DFT results

## Co2 La5(001) surface (C2/c), outermost layer Co, subsurface La
r2SCAN results
outward relaxation of surface Co atoms relative to the slab center: -0.26 Å